Simulation summary

[r2SCAN meta-GGA] Y7In3N2 (Cmmm), (110) surface, ending in In over Y: WF = 3.34 eV
[r2SCAN meta-GGA] triclinic Nb₃S₅ (P1), (001) slab, S-terminated, with S, Nb and S beneath: WF = 5.21 eV
[r2SCAN meta-GGA] EuPdCd (Pnma), (001) surface, ending in Cd over Pd: WF = 3.61 eV
[r2SCAN meta-GGA] tetragonal Pt₄Ti₂HfSb₄ (I-42m), (110) slab, Pt-terminated, with Ti₂Sb₂ beneath: WF = 4.29 eV
[r2SCAN meta-GGA] Al6Ge5 (R-3c), (10-11) surface, ending in Al over Al and Ge: WF = 4.40 eV
[r2SCAN meta-GGA] rhombohedral NiFe₃ (R-3m), (02-21) slab, NiFe3-terminated, with NiFe3 beneath: WF = 4.85 eV
[r2SCAN meta-GGA] tetragonal Rh₃VTi₄ (I4/mmm), (100) slab, Rh3VTi4-terminated, with Rh3VTi4 beneath: WF = 4.43 eV
[r2SCAN meta-GGA] hexagonal ZnPdGd (P-62m), (10-10) slab, ZnPdGd-terminated, with Zn beneath: WF = 3.26 eV
[r2SCAN meta-GGA] Ba4Y2Cu6O13 (Pmmm), (001) surface, ending in 2 Ba over O: WF = 1.39 eV
[r2SCAN meta-GGA] MgCu2-type Ni₂Sc, (111) slab, terminated by half a plane of Sc, with 3 Ni beneath: WF = 3.11 eV
[r2SCAN meta-GGA] cubic InPt₄Ce (F-43m), (100) slab, terminated by half a plane of Ce, with 2 Pt beneath: WF = 3.50 eV
[r2SCAN meta-GGA] α-Zr, (10-10) slab, Zr-terminated, with Zr beneath: WF = 3.75 eV; vs experiment: Zr (P63/mmc): work function = 4 eV (approximate mid-value of reported values)